Formula  Space group  Method  C44 [GPa]  νH  Aggregate compressional wave velocity VP [km s⁻¹]  Polycrystalline transverse sound velocity [km s⁻¹]  Debye temperature from elastic constants [K]
ordered NaTa0.5Nb0.5O3  R-3  MACE-MPA-0 (machine-learned potential)  24.41  0.326  6.026  3.060  442.2